Simulation summary

Ge2BiSbTeSe4 (Cm) was studied in r2SCAN (remark: doubtful: it includes the strain energy of another functional's geometry), where its energy of mixing from Ge2BiSbTe5 and Ge2BiSbSe5 in the Cm structure equals 0.010 meV/atom.